Formula  Symmetry  Case  Functional  Result
Ti4MoWP4  P4/m  -  PBEsol+DMFT  maximum long-time d-shell magnetic moment in the paramagnetic phase 0.100 μ_B; largest unscreened (instantaneous) d-shell local moment 1.726 μ_B; mass enhancement m*/m 1.115
HfNb2AlC2  P63/mmc  neutral Hf vacancy, 48-atom cell  PBEsol+DMFT  maximum long-time d-shell magnetic moment in the paramagnetic phase 0.064 μ_B; largest unscreened (instantaneous) d-shell local moment 1.684 μ_B